Computed values

PET-OMAD-S (machine-learned potential) run on BaAs2P (space group C2/m) finished: E_f = -0.6 eV/atom
MACE-MPA-0 (machine-learned potential) run on Y8C3N (space group R-3m) finished: E_f = -0.5 eV/atom
PBEsol run on VYN2 (space group P63/mmc) finished: E_f = -1.4 eV/atom
MS-PBEl run on Pd6TeS5 (space group R32) (remark: doubtful: it includes the strain energy of another functional's geometry) finished: E_f = -0.1 eV/atom
OFR2 run on AlCu2Co3Ni6 (space group Immm) (remark: doubtful: it includes the strain energy of another functional's geometry) finished: E_f = -0.1 eV/atom
SOGGA run on Al5Co6Ti (space group Cmmm) (remark: doubtful: it includes the strain energy of another functional's geometry) finished: E_f = -0.6 eV/atom
HSE06 run on perovskite VGdO3 (remark: not the ground state; doubtful: it includes the strain energy of another functional's geometry) finished: E_f = -3.2 eV/atom
LDA run on TaHf2VC4 (space group R-3m) (remark: doubtful: it includes the strain energy of another functional's geometry) finished: E_f = -0.8 eV/atom
HSE06 run on SnCu4GeTe6 (space group Cm) (remark: doubtful: it includes the strain energy of another functional's geometry) finished: E_f = -0.2 eV/atom
MACE-MPA-0 (machine-learned potential) run on GaZr3N (space group Cmcm) finished: E_f = -1.1 eV/atom
r2SCAN run on Pd18W2MgLi3 (space group I4mm) finished: E_f = -0.2 eV/atom
PBEsol run on GaBeSiN3 (space group Cc) finished: E_f = -1.1 eV/atom
PBEsol run on ZnSnGe2O6 (space group C2/c) finished: E_f = -1.5 eV/atom
MS0 run on perovskite calcium metaplumbate (remark: doubtful: it includes the strain energy of another functional's geometry) finished: E_f = -1.9 eV/atom
PBEsol run on AgLaS2O8 (space group P-3m1) finished: E_f = -1.9 eV/atom
r2SCAN+SOC run on SnSi8C (space group Cm) (remark: doubtful: it includes the strain energy of another functional's geometry) finished: E_f = 0.2 eV/atom